DFT results

amorphous Ge44As20Sb6S30 by r²SCAN+rVV10 (remark: a learned potential made the glass) => ρ 4.394 g/cm3, Young's modulus 44.7 GPa, average coordination number 3.17, average distance between bonded atoms 2.437 Å, formation energy -0.0453 eV/atom
melt-quenched amorphous ITO (Sn:In = 55:45) by r²SCAN+rVV10 (remark: a learned potential made the glass) => ρ 6.721 g/cm3, Young's modulus 124 GPa, average cation coordination number 5.88, average distance between bonded atoms 2.114 Å, formation energy -1.77 eV/atom
a-Fe-B-Si (12 at.% B and 7 at.% Si, balance Fe) by r2SCAN meta-GGA (remark: a learned potential made the glass) => ρ 7.220 g/cm3, average coordination number 12.3, average distance between bonded atoms 2.511 Å, formation energy 0.0138 eV/atom
melt-quenched amorphous Se-Sb-As (33 at.% Sb and 18 at.% As, balance Se) by r²SCAN+rVV10 (remark: a learned potential made the glass) => ρ 5.197 g/cm3, Young's modulus 21.4 GPa, average coordination number 2.58, average distance between bonded atoms 2.619 Å, formation energy -0.108 eV/atom
melt-quenched amorphous BAlON (27.8 at.% B, 15 at.% Al, 43.5 at.% O and 13.7 at.% N) by r²SCAN+rVV10 (remark: a learned potential made the glass) => ρ 2.365 g/cm3, Young's modulus 87.1 GPa, average cation coordination number 3.50, average distance between bonded atoms 1.587 Å, formation energy -2.29 eV/atom
a-Fe-B (29 at.% B, balance Fe) by r2SCAN meta-GGA (remark: a learned potential made the glass) => ρ 7.178 g/cm3, average coordination number 12.0, average distance between bonded atoms 2.415 Å, formation energy -0.0230 eV/atom
melt-quenched amorphous zinc tin indium magnesium oxide (Zn0.32Sn0.26In0.23Mg0.19O1.375) by r²SCAN+rVV10 (remark: a learned potential made the glass) => ρ 5.932 g/cm3, Young's modulus 114 GPa, average cation coordination number 5.15, average distance between bonded atoms 2.066 Å, formation energy -1.90 eV/atom
melt-quenched amorphous SiBON (26.8 at.% Si, 8.5 at.% B, 61.5 at.% O and 3.2 at.% N) by r²SCAN+rVV10 (remark: a learned potential made the glass) => ρ 2.206 g/cm3, Young's modulus 58.9 GPa, average cation coordination number 3.74, average distance between bonded atoms 1.579 Å, formation energy -2.75 eV/atom
amorphous Ta37Si35La28 oxynitride with 16% N by a learned potential => ρ 5.788 g/cm3, atomic number density ρ0 69.38 atoms/nm³, average cation coordination number 5.538
a-Fe-B-Co (16 at.% B and 8 at.% Co, balance Fe) by r2SCAN meta-GGA (remark: a learned potential made the glass) => ρ 7.496 g/cm3, average coordination number 12.3, average distance between bonded atoms 2.493 Å, formation energy 0.0428 eV/atom
a-Fe-Co-Y (32 at.% Co and 13 at.% Y, balance Fe) by r2SCAN meta-GGA (remark: a learned potential made the glass) => ρ 7.234 g/cm3, average coordination number 12.3, average distance between bonded atoms 2.681 Å, formation energy 0.0511 eV/atom
amorphous Co78B16Cr6 by r2SCAN meta-GGA (remark: a learned potential made the glass) => ρ 8.307 g/cm3, average coordination number 12.3, average distance between bonded atoms 2.440 Å, formation energy 0.0729 eV/atom
melt-quenched amorphous zinc tungsten indium oxide (Zn0.71W0.2In0.09O1.445) by r²SCAN+rVV10 (remark: a learned potential made the glass) => ρ 6.118 g/cm3, Young's modulus 70.8 GPa, average cation coordination number 4.56, average distance between bonded atoms 1.971 Å, formation energy -1.79 eV/atom
a-Fe-Co-B-Ta (24 at.% Co, 20 at.% B and 20 at.% Ta, balance Fe) by r2SCAN meta-GGA (remark: a learned potential made the glass) => ρ 10.51 g/cm3, average coordination number 12.0, average distance between bonded atoms 2.533 Å, formation energy -0.0264 eV/atom
amorphous Si79B21 oxide by r²SCAN+rVV10 (remark: a learned potential made the glass) => ρ 2.194 g/cm3, Young's modulus 52.7 GPa, average cation coordination number 3.77, average distance between bonded atoms 1.578 Å, formation energy -2.88 eV/atom
melt-quenched amorphous zinc tungsten indium gallium oxide (Zn0.69W0.2In0.06Ga0.05O1.455) by r²SCAN+rVV10 (remark: a learned potential made the glass) => ρ 6.032 g/cm3, Young's modulus 69.3 GPa, average cation coordination number 4.54, average distance between bonded atoms 1.960 Å, formation energy -1.81 eV/atom
amorphous La50Ti31Ta19 oxide by r²SCAN+rVV10 (remark: a learned potential made the glass) => ρ 6.178 g/cm3, Young's modulus 96.6 GPa, average cation coordination number 6.65, average distance between bonded atoms 2.279 Å, formation energy -3.55 eV/atom
melt-quenched amorphous zinc silicon tungsten oxide (Zn0.59Si0.21W0.2O1.61) by r²SCAN+rVV10 (remark: a learned potential made the glass) => ρ 5.200 g/cm3, Young's modulus 69.9 GPa, average cation coordination number 4.37, average distance between bonded atoms 1.881 Å, formation energy -2.13 eV/atom
amorphous Si50B45Ti5 oxide by r²SCAN+rVV10 (remark: a learned potential made the glass) => ρ 2.114 g/cm3, Young's modulus 43.2 GPa, average cation coordination number 3.57, average distance between bonded atoms 1.537 Å, formation energy -2.80 eV/atom
melt-quenched amorphous bismuth lanthanum tellurium oxide (Bi0.63La0.17Te0.2O1.6) by r²SCAN+rVV10 (remark: a learned potential made the glass) => ρ 7.470 g/cm3, Young's modulus 46.4 GPa, average cation coordination number 5.15, average distance between bonded atoms 2.280 Å, formation energy -1.68 eV/atom
amorphous Si81Al19 oxide by r²SCAN+rVV10 (remark: a learned potential made the glass) => ρ 2.299 g/cm3, Young's modulus 73.9 GPa, average cation coordination number 4.00, average distance between bonded atoms 1.640 Å, formation energy -2.99 eV/atom
melt-quenched amorphous aluminum silicon germanium oxide (Al0.61Si0.22Ge0.17O1.695) by r²SCAN+rVV10 (remark: a learned potential made the glass) => ρ 3.113 g/cm3, Young's modulus 109 GPa, average cation coordination number 4.35, average distance between bonded atoms 1.762 Å, formation energy -2.84 eV/atom
melt-quenched amorphous Ga2Ge5S3 by r²SCAN+rVV10 (remark: a learned potential made the glass) => ρ 4.403 g/cm3, Young's modulus 70.7 GPa, average coordination number 3.58, average distance between bonded atoms 2.412 Å, formation energy -0.177 eV/atom
melt-quenched amorphous Se-Sb-As (30 at.% Sb and 5 at.% As, balance Se) by r²SCAN+rVV10 (remark: a learned potential made the glass) => ρ 5.031 g/cm3, Young's modulus 19.0 GPa, average distance between bonded atoms 2.592 Å, formation energy -0.128 eV/atom